Computed values

ilmenite NiTiO3 [R-3], V substituting for Ti, 1 in 8 by GGA-PBEsol (remark: not the ground state) → total magnetic moment per cell 15 μ_B, max. atomic spin moment m_s 1.500 μ_B
Rh₄Pt [I4/m, tetragonal], (101) facet, film 9.7 angstroms in thickness by HSE06 → calculated band-gap energy 0.00 eV
La5ZnPb3 [P63/mcm] by SevenNet-0 (machine-learned potential) → elastic stiffness constant C44 8.88 GPa, Poisson's ratio (Hill) 0.400, v_L (polycrystal) 2.645 km s⁻¹, aggregate shear-wave velocity V_S 1.079 km s⁻¹, elastic Debye temperature θ_D 114.0 K
Sr₂Ag [Pnma, orthorhombic], (100) facet, film 8.8 angstroms in thickness by r²SCAN → near-Fermi-level density of states (DOS, window half-width ≈ 0.2 eV) 0.776 states/eV per atom
MgZn2Al2 [I4/mmm], (100) surface, 11.6 Å film by HSEsol (remark: doubtful) → near-Fermi-level density of states (DOS, window half-width ≈ 0.2 eV) 0.332 states/eV per atom
EuH₂C₂O₆ [Amm2, orthorhombic], point defect Si_{C} (site 1 of 3), on 1 of 8 sublattice sites by r²SCAN → total magnetic moment per cell 24 μ_B, max. atomic spin moment m_s 5.908 μ_B
Ra₂ZrO₄ [I4/mmm, tetragonal], (001) facet, film 13.8 angstroms in thickness by HSE06 → surface energy σ 0.40 J/m^2
lithium potassium sulfate (KLiSO₄) [P6₃, hexagonal], neutral point defect V_{Li}, 42-atom simulation cell, with respect to the elemental phases by revTPSS (remark: doubtful: it includes the strain energy of another functional's geometry) → formation enthalpy 5.30 eV
Co₂NiGa₃ [P4/mmm, tetragonal], (110) facet, film 7.9 angstroms in thickness by GGA-PBEsol → net magnetization 0.13 μB per atom
TiPt [P4/mmm, tetragonal], (110) facet, film 13.8 angstroms in thickness by r²SCAN+SOC → vacuum work function 4.32 eV
TaCoCuAl [F-43m, cubic], (110) facet, film 8.4 angstroms in thickness by r²SCAN → average nearest-neighbour interatomic distance 2.457 Å, vertical distance between the film's topmost and bottommost nuclei 7.284 Å, shortest interatomic distance 2.372 Å
La₂NiCuGe₂ [P-6m2, hexagonal], (11-20) facet, film 8.3 angstroms in thickness by HSE06 → vacuum work function 3.76 eV
YAu2GaAl [P4/nmm] by HSE06 → near-Fermi-level density of states (DOS, window half-width ≈ 0.4 eV) 0.367 states/eV per atom
Cu3ZnAl2 [Imma], (001) surface, 12.5 Å film by GGA-PBEsol → vacuum work function 4.73 eV
Co₃Ni₂AgAl₁₅ [Cm, monoclinic] by GGA-PBEsol → crystal density 4.494 g/cm3, average nearest-neighbour interatomic distance 2.512 Å, lattice parameter a 4.890 Å, lattice parameter b 8.470 Å, lattice parameter c 14.49 Å, conventional unit cell angle β 96.53 degrees
Pt6Cu5As [Immm] by HSE06 (remark: doubtful: it includes the strain energy of another functional's geometry) → formation energy per atom -0.27 eV atom⁻¹
La3Y5O12 [Pm] by r²SCAN → formation energy per atom -3.76 eV atom⁻¹
HfPt₂NiSi₄ [Pm, monoclinic], point defect Ge_{Si} (next to 2 Ni), on 1 of 16 sublattice sites by GGA-PBEsol → near-Fermi-level density of states (DOS, window half-width ≈ 0.4 eV) 0.362 states/eV per atom
LaAl₃Si [I4mm, tetragonal], point defect Ga_{Al} (5-fold site), on 1 of 15 sublattice sites by vdW-DF-cx (remark: doubtful: it includes the strain energy of another functional's geometry) → substitutional energy -0.39 eV
FePt6Cu [P4/mmm], Ru substituting for Fe, 1 in 4 by r²SCAN → lattice parameter a 3.889 Å, lattice parameter c 7.712 Å, ⟨d_NN⟩ (dopant site, 12-fold coordination) 2.748 Å, ΔV_atom/V_atom 0.337 %
Zr₂TiS₆, neutral point defect V_{S} (next to 1 Ti and 2 Zr) in a sheet, 27-atom supercell by HSE06 → ionization potential (IP) 5.51 eV
Zr₂PtSi₂ [Immm, orthorhombic], neutral point defect Zr_{Si}, 35-atom simulation cell, with respect to the elemental phases by GGA-PBEsol → formation enthalpy 3.51 eV
Sn₂Te₃ [R-3m, rhombohedral], freestanding sheet, 3 monolayers by MS1 (remark: doubtful) → near-Fermi-level density of states (DOS, window half-width ≈ 0.2 eV) 0.496 states/eV per atom
SrPdAg₄ [P-6m2, hexagonal], neutral point defect Oᵢ, 36-atom simulation cell, with respect to the elemental phases by SOGGA (remark: doubtful: it includes the strain energy of another functional's geometry) → formation enthalpy -1.91 eV